{"compound": "ordered Ga0.5Al0.5P0.75As0.25", "space_group": "Pmm2, orthorhombic", "method": "PET-OMat-S (machine-learned potential)", "volume [Å³ per atom]": 22}
{"compound": "ordered WSe1.5S0.5", "system": "As(S) center in a sheet, 16.7% As doping", "method": "PBEsol", "theoretical widest gap near the Fermi level [eV]": 1.571, "theoretical gap between filled and empty levels [eV]": 0.000}
{"compound": "Al1 Sb1", "space_group": "F-43m, cubic", "system": "(110) face, 13.1 Å thick film", "method": "PBE+D3(BJ)", "electron affinity [eV]": 4.0, "lab value": "electron affinity 3.65 eV (single crystal, (110) face, photoelectric threshold minus gap)"}
{"compound": "Nb1 O4 Zr1", "space_group": "P-4m2, tetragonal", "system": "In(Zr) center, substitution level 1/4", "method": "LDA", "remark": "doubtful: it includes the strain energy of another functional's geometry", "substitution energy [eV]": 4.7}